| compound | symmetry | case | functional | remark | result |
|---|---|---|---|---|---|
| BaPtSi | P213 | (110) facet | PET-MAD, on structures that it relaxed and DFT didn't | on (110), nearest to Ba and Si | dissociative adsorption barrier of gas-phase H2 (MLIP, on MLIP-relaxed structures) 0.33 eV; ETS for H2 dissociation (relaxed and evaluated with an ML potential) 0.33 eV; dissociative adsorption energy of H2 with fragments on neighboring sites, relaxed and evaluated with a machine-learned potential -0.20 eV |
| Ni2ZnGe | Fm-3m | (110) surface | PET-MAD (on structures that it relaxed, not DFT) | - | dissociative adsorption barrier of gas-phase H2 (MLIP, on MLIP-relaxed structures) 0.00 eV; dissociation barrier of adsorbed H2 (MLIP, on MLIP-relaxed structures) 0.10 eV |
| TcNi3Ge4 | Pm | (101) surface | PET-MAD (on structures that it relaxed, not DFT) | - | dissociative adsorption barrier of gas-phase H2 (MLIP, on MLIP-relaxed structures) 0.00 eV; dissociation barrier of adsorbed H2 (MLIP, on MLIP-relaxed structures) 0.02 eV |
| ThAu3N | P4/nmm | (001) facet | PET-MAD (on structures that it relaxed, not DFT) | - | dissociative adsorption barrier of gas-phase H2 (MLIP, on MLIP-relaxed structures) 0.70 eV; dissociation barrier of adsorbed H2 (MLIP, on MLIP-relaxed structures) 0.84 eV |
| La3Cu4Pb4 | Immm | (011) facet | PET-MAD (on structures that it relaxed, not DFT) | - | dissociative adsorption barrier of gas-phase H2 (MLIP, on MLIP-relaxed structures) 0.36 eV; dissociation barrier of adsorbed H2 (MLIP, on MLIP-relaxed structures) 0.53 eV |
| PtCdSi | P4/nmm | (101) facet | PET-MAD (on structures that it relaxed, not DFT) | - | dissociative adsorption barrier of gas-phase H2 (MLIP, on MLIP-relaxed structures) 0.58 eV |
| Ti5Sn3C3 | R3m | (0001) facet | PET-MAD (on structures that it relaxed, not DFT) | - | dissociative adsorption barrier of gas-phase H2 (MLIP, on MLIP-relaxed structures) 1.00 eV; dissociation barrier of adsorbed H2 (MLIP, on MLIP-relaxed structures) 1.12 eV |
| CuGa | P6/mmm | (0001) facet | PET-MAD, on structures that it relaxed and DFT didn't | on the Ga side of (0001), nearest to Ga | dissociative adsorption barrier of gas-phase H2 (MLIP, on MLIP-relaxed structures) 0.71 eV; ETS for H2 dissociation (relaxed and evaluated with an ML potential) 0.71 eV; dissociative adsorption energy of H2 with fragments on neighboring sites, relaxed and evaluated with a machine-learned potential 0.27 eV |
| NiRh2Sb3Te3 | Pmn21 | (110) facet | PET-MAD, on structures that it relaxed and DFT didn't | on (110), nearest to Rh | dissociative adsorption barrier of gas-phase H2 (MLIP, on MLIP-relaxed structures) 0.33 eV; dissociation barrier of adsorbed H2 (MLIP, on MLIP-relaxed structures) 0.46 eV; ETS for H2 dissociation (relaxed and evaluated with an ML potential) 0.33 eV; dissociative adsorption energy of H2 with fragments on neighboring sites, relaxed and evaluated with a machine-learned potential 0.26 eV |
| ordered Hf0.5Zr0.5Ge | Pmn21 | (120) facet | PET-MAD, on structures that it relaxed and DFT didn't | on (120), nearest to Hf | dissociative adsorption barrier of gas-phase H2 (MLIP, on MLIP-relaxed structures) 0.22 eV; dissociation barrier of adsorbed H2 (MLIP, on MLIP-relaxed structures) 0.64 eV; ETS for H2 dissociation (relaxed and evaluated with an ML potential) 0.22 eV; dissociative adsorption energy of H2 with fragments on neighboring sites, relaxed and evaluated with a machine-learned potential -0.15 eV |